{"formula": "AlNi₂Li", "sg": "P4/mmm, No. 123", "xc": "PBEsol", "average volume per atom [Å3/atom]": 11}
{"formula": "Cr₂W₄NbZrN₄", "sg": "I4mm, No. 107", "xc": "PET-MAD-S 1.6 (machine-learned potential)", "average volume per atom [Å3/atom]": 12}